DFT results

ordered Hf$_{0.5}$Zr$_{0.5}$O$_2$ in #7, W$_{Hf}$–Al$_{Hf}$ complex, polar orthorhombic phase, Hf and Zr in alternate (001) planes, charge 0, spin 1/2, about C1 symmetry, nucleus: O with 1 W at 1.94 Å, 1 Zr at 2.21 Å and 1 Hf at 2.24 Å, 1.94 Å from the atom with the most spin; r2SCAN on HSE06 geometries (remark: in a test radical the isotropic part was over 25% off the all-electron value); isotropic ¹⁷O hyperfine coupling a -5.25 MHz; axial ¹⁷O hyperfine coupling b (A∥ = a + 2b) -8.88 MHz